- Ti$_{4}$N$_{4}$SO (No. 8), +3.38% shear strain between [001] and [010]: PBEsol mean electron effective mass 1.03 electron masses
- CdZnSeTe (No. 156): RPBE formation energy -0.51 eV per atom